Simulation summary

crystal, space group, functional, result
BaBi2O4Cl, P4/mmm, r2SCAN+rVV10, volumetric mass density 7.28 g/cc; cohesive energy 4.17 eV per atom; electronic DOS g(E_F) 0.48 per eV per atom
Li₇Bi₂S₂Br₉, "I4/mmm, tetragonal", HSE06, calculated band gap E_g 1.4 eV
ZrBeZn, P63mc, r²SCAN, bulk elastic modulus 120 GPa
CsFeSnS3, Fmmm, r2SCAN+rVV10, highest magnetic moment on any atom 3.26 μ_B; magnetization 0.00 T; min(E_non-FM) − E_FM -377 meV per magnetic atom